First-principles data

Within DFT-r2SCAN, the N dopant at a twin boundary on the (21-31) plane of hcp ruthenium (interstitial impurity, 1.07 impurity atoms per nm²) is found to have a shortest N-Ru distance of 1.94 Å, a Bader charge of the N solute of -0.99 e and an expansion normal to the boundary, relative to the clean one of 0.06 Å.